Simulation summary

Within DFT (r2SCAN), interstitial H near the interface of SiO2 on Si(001) under 1.5% biaxial tension (5.5 Å into the amorphous SiO2 from interface 1, bonded to 1 O at charge +1, bonded to 1 Si at charge -1) (remark: one site in one model; the same calculation in HSE06 missed its lab check) is found to have a +1/-1 trap level above the silicon valence band edge of 0.48 eV.